First-principles data

| compound | symmetry | system | theory | remark | average electron effective mass [m₀] | expt. |
|---|---|---|---|---|---|---|
| 33R-SiC | R3m | at 8 GPa | r2SCAN meta-GGA | - | 0.46 | SiC (phase not stated) at ambient pressure: electron mass = 0.6 m_e (mean value) |
| monoclinic C$_{2}$H$_{6}$Hg | P2$_{1}$/c | - | r2SCAN+D3(BJ)-ATM | - | 0.80 | - |
| orthorhombic Cs$_{2}$AuBi | Cmcm | +3% biaxial strain in the (100) plane | GAM | - | 0.19 | - |
| rhombohedral GaAl$_{4}$P$_{4}$As | R3m | +2.4% shear strain between [0001] and [11-20] | HSE06 hybrid DFT | - | 0.33 | - |
| monoclinic C$_{6}$H$_{4}$N$_{2}$Se | P2$_{1}$/c | at 3 GPa | rVV10 | doubtful: two programs disagree under rVV10 | 2.63 | - |
| triclinic GaSe$_{2}$ | P1 | - | DFT (PBEsol) | - | 0.15 | - |
| tetragonal Hf$_{3}$ZrO$_{8}$ | P$\bar{4}$m2 | - | SCAN | - | 1.02 | - |
| orthorhombic Pb$_{2}$BiTaO$_{6}$ | Pmm2 | - | SCAN+rVV10 | - | 0.55 | - |
| BaZrIrAl | F-43m | - | HSEsol | doubtful: the gap is so narrow that the bands may be inverted | 0.21 | - |
| trigonal Sr$_{2}$CdZnO$_{2}$S$_{2}$ | P3m1 | - | r2SCAN+rVV10 | - | 0.27 | - |
| hexagonal LuAgO$_{2}$ | P6$_{3}$/mmc | +3.38% shear strain between [0001] and [1-100] | r2SCAN meta-GGA | - | 0.52 | - |
| monoclinic AlBiO$_{3}$ | C2/m | - | DFT-LDA | - | 0.75 | - |
| hexagonal BI$_{3}$ | P6$_{3}$/m | - | TASK | doubtful | 2.81 | - |
| monoclinic Y$_{2}$Zr$_{2}$O$_{7}$ | C2/m | - | r2SCAN meta-GGA | - | 0.51 | - |
| cubic Sr$_{2}$NCl | Fd$\bar{3}$m | - | OFR2 | - | 0.49 | - |
| rhombohedral Lu$_{6}$MoO$_{12}$ | - | - | r2SCAN meta-GGA | doubtful | 2.99 | - |
| orthorhombic Zn$_{2}$Cd$_{2}$S$_{2}$SeTe | Aem2 | - | GAM | - | 0.11 | - |
| K3Ca2F7 | I4/mmm | - | TM | - | 0.58 | - |
| MgBeSi2As4 | I-4 | -3% biaxial strain in the (001) plane | DFT-LDA | - | 0.32 | - |
| orthorhombic CaPbAg$_{4}$Ge$_{2}$S$_{8}$ | P222 | - | r2SCAN meta-GGA | - | 0.35 | - |
| C16H6S6 | C2/c | at 1 GPa | HSE06+D3(BJ) | - | 2.52 | - |
| orthorhombic MgCdZnHgS$_{4}$ | Pmm2 | - | r2SCAN meta-GGA | - | 0.18 | - |
| rhombohedral AgZnSeH | R$\bar{3}$m | - | DFT-LDA | - | 0.33 | - |
| tetragonal Mg$_{2}$CdHgTe$_{4}$ | I$\bar{4}$ | +3% biaxial strain in the (001) plane | TASK | - | 0.25 | - |